Computed values

r2SCAN+rVV10 run on wurtzite Al0.75Sc0.25N with 16.7% La on the cation sublattice, (0001) film at -2% biaxial strain, one quasi-random Al28Sc12La8N48 cell finished: mean Z* of Al normal to the c axis = 2.65 e, average Born effective charge of Al along the c axis = 2.75 e, mean Z* of La normal to the c axis = 3.90 e, average Born effective charge of La along the c axis = 3.96 e, mean Z* of Sc normal to the c axis = 3.14 e, average Born effective charge of Sc along the c axis = 3.27 e
HSE06-D3(BJ)//r2SCAN+rVV10 run on bixbyite-structure In2O3(111) fluorinated to 3.4 F per nm², reaction In* + 3 F* + 3 Hhfac(g) → In vacancy + In(hfac)3(g) + 3 HF(g) at a top In atom (originally bonded to 3 O and 3 F), 1.78 nm² cell (remark: r2SCAN+rVV10 missed its lab check on which materials etch) finished: ΔE_rxn per atom removed (overall reaction) = 4.26 eV
HSE06 on r2SCAN geometries run on an extra Ru atom in organosilicate glass (SiCOH) with one methyl group to each Si, charge 0, mean over cells' lowest sites (remark: not checked against measurements; the glass is a bond-switching model) finished: E_sol (ref. free Ru atom) = -1.37 eV
LAK on r2SCAN geometries run on a-InGaZnO4 (low density, 5.53 g/cc), O atom (bonded to 2 In and 1 Ga at 1.80 to 2.15 Å), defect-free, quenched sample 2 (remark: such values missed their lab check; a learned potential made the glass) finished: ¹⁷O QCC (C_Q) = 5.52 MHz
ωB97M-V//ωB97X-D3(BJ) run on gaseous ReCl, name: rhenium monochloride (remark: not checked against measurements; includes a large, rough spin-orbit shift; a ground state's spin is unsure) finished: vertical ionisation energy (VIE) = 8.15 eV, adiabatic IE = 8.14 eV, vertical EA = 1.26 eV, adiabatic EA = 1.55 eV
HSE06+rVV10 on r2SCAN+rVV10 geometries run on single Pb atom on a freestanding hexagonal-phase SiO2 bilayer, pristine, where it lands, in a periodic sheet of 84 atoms finished: HOMO level, with the atom-side vacuum level as zero = -4.18 eV, lowest unoccupied level relative to vacuum on the atom side = -2.76 eV
DFT (r2SCAN) run on CuAl2 (I4/mcm), unsupported 0.75-nm-thick nanosheet with (101) faces, made, 12 atomic layers, both faces Al-terminated and cut 0.34 Å above the next Cu layer (remark: not checked against measurements) finished: energy per atom relative to the bulk crystal at 0 K = 0.289 eV per atom, excess energy per unit nominal surface area at 0 K = 1.21 J m⁻²
B2GP-PLYP-D3(BJ)//ωB97X-D3(BJ) run on gaseous ReMe3, name: trimethylrhenium finished: change in electronic energy from triplet to quintet = 0.51 eV